First-principles data

At the r2SCAN meta-GGA level, orthorhombic GaAg5La6 (Immm) shows an average Bader volume of La of 25.0 Å^3, an average Bader volume of Ag of 30.3 Å^3 and an average Bader volume of Ga of 30.6 Å^3.

According to r2SCAN meta-GGA, orthorhombic Al2PtNi5 (Pbam) has an average Bader volume of Ni of 12.6 Å^3, an average Bader volume of Pt of 20.3 Å^3 and an average Bader volume of Al of 5.1 Å^3.

According to r2SCAN meta-GGA, tetragonal MoTa4 (I4/m) has an average Bader volume of Ta of 17.4 Å^3 and an average Bader volume of Mo of 18.1 Å^3.

At the r2SCAN+rVV10 level, triclinic C24H18N10O10 (P-1) shows an average Bader volume of C of 9.4 Å^3, an average Bader volume of H of 5.1 Å^3, an average Bader volume of O of 16.2 Å^3 and an average Bader volume of N of 11.6 Å^3.

According to r2SCAN meta-GGA, tetragonal Ga3Pt4Sr2Ge (P-4m2) has an average Bader volume of Sr of 17.7 Å^3, an average Bader volume of Pt of 25.4 Å^3, an average Bader volume of Ga of 14.6 Å^3 and an average Bader volume of Ge of 17.0 Å^3.

According to r2SCAN meta-GGA, Zr5Ga2Si2 (Cmce) has an average Bader volume of Zr of 15.9 Å^3, an average Bader volume of Ga of 25.1 Å^3 and an average Bader volume of Si of 22.1 Å^3.

At the r2SCAN+rVV10 level, K4OBr2 (I4/mmm) shows an average Bader volume of K of 22.1 Å^3, an average Bader volume of O of 19.6 Å^3 and an average Bader volume of Br of 49.5 Å^3.

At the r2SCAN meta-GGA level, monoclinic Mn8Zr3Si (Cm) shows an average Bader volume of Zr of 15.2 Å^3, an average Bader volume of Mn of 15.1 Å^3 and an average Bader volume of Si of 20.0 Å^3.

According to r2SCAN meta-GGA, orthorhombic Ga2Zr (Cmmm) has an average Bader volume of Zr of 15.3 Å^3 and an average Bader volume of Ga of 18.9 Å^3.

At the r2SCAN meta-GGA level, Rb3AsO3 (P213) shows an average Bader volume of Rb of 26.7 Å^3, an average Bader volume of As of 23.0 Å^3 and an average Bader volume of O of 17.7 Å^3.

According to r2SCAN meta-GGA, SmIrGe2 (Immm) has an average Bader volume of Sm of 18.0 Å^3, an average Bader volume of Ir of 22.7 Å^3 and an average Bader volume of Ge of 18.5 Å^3.

According to r2SCAN meta-GGA, tetragonal Rh2CaP2 (I4/mmm) has an average Bader volume of Ca of 12.1 Å^3, an average Bader volume of Rh of 16.7 Å^3 and an average Bader volume of P of 16.2 Å^3.

At the r2SCAN meta-GGA level, orthorhombic MoLaN3 (Ama2) shows an average Bader volume of La of 20.4 Å^3, an average Bader volume of Mo of 11.3 Å^3 and an average Bader volume of N of 16.6 Å^3.

According to r2SCAN meta-GGA, tetragonal RuCo4Sc5 (P4/mmm) has an average Bader volume of Sc of 10.6 Å^3, an average Bader volume of Co of 20.2 Å^3 and an average Bader volume of Ru of 23.0 Å^3.

At the r2SCAN meta-GGA level, orthorhombic Mo3Hf (Immm) shows an average Bader volume of Hf of 13.7 Å^3 and an average Bader volume of Mo of 17.8 Å^3.

According to r2SCAN+rVV10, monoclinic Ba3Sb2S7 (C2/c) has an average Bader volume of Ba of 26.2 Å^3, an average Bader volume of Sb of 27.4 Å^3 and an average Bader volume of S of 30.2 Å^3.